## (0001) slab in vacuum with 10 cation layers cleaved from bulk wurtzite ZnO (space group P6_3mc), 2×2 cell, with 1 × (O²⁻ added on the positive face and O²⁻ taken off on the negative face) per 36 Å² cell
r²SCAN+rVV10 results
remark: not checked against measurements; the relaxation didn't fully converge
average bond distance in metal layer 7 counting from the positively polarised surface: 1.971 angstrom
average bond distance in metal layer 8 counting from the positively polarised surface: 1.971 angstrom
average bond distance in metal layer 9 counting from the positively polarised surface: 1.969 angstrom
average bond distance in metal layer 10 counting from the positively polarised surface: 1.899 angstrom